formula, symmetry, case, method, remark, result, experiment
PbCd3S4, "I-42m, tetragonal", -, DFT-PBEsol, -, formation enthalpy -0.54 eV/atom, -
ordered Mg0.5Zn0.5S0.75Se0.25, "Cmm2, orthorhombic", -, DFT-PBEsol, -, V/N 21.6 Å^3/atom, -
ordered SbSeI0.75Cl0.25, "Cm, monoclinic", -, r2SCAN+D3(BJ), -, formation enthalpy -0.48 eV/atom, -
In4AsSb3, Pmm2, +2% biaxial strain in the (001) plane, DFT-r2SCAN, "doubtful: differences from other cells or methods may come from unequal k-meshes, smearings or other settings", lowest zone-center optical phonon frequency (negative if imaginary) 41.52 1/cm, -
SbP3, "R32, rhombohedral", on the lattice of AsP3, DFT-r2SCAN, -, average nearest-neighbor distance ⟨dNN⟩ 2.367 Å; mean distance d_avg of the 3 nearest atoms from the Sb site 2.767 Å, -
RhAl5, I4/mcm, -, HSEsol, -, V/N 16.2 Å^3/atom, -
Cs4AuI2Cl, "P2/m, monoclinic", -, DFT-r2SCAN, -, V/N 51.8 Å^3/atom, -
La5NaS8, I-4, -, TASK, -, electron effective mass 0.76 mₑ, -
VIrGa, I4mm, -, MACE-MPA-0 (machine-learned potential), -, lowest zone-center optical phonon frequency (negative if imaginary) 98.70 1/cm, -
Ga4N2PAs, Pmm2, -, TM, doubtful: the cell isn't fully relaxed, V/N 15.9 Å^3/atom, -
ordered PtSe1.2Te0.8, "P3m1, trigonal", +2.25% uniaxial strain along [11-20], r2SCAN+D3(BJ), without LO-TO splitting, top zone-centre optical mode 209 1/cm, -
6H-SiC, -, at 7.5 GPa, DD-RSH-CAM, -, computed band gap 3.14 eV, "SiC (α (mainly 6H), P63mc) at ambient pressure: band gap 2.86 eV (298 K)"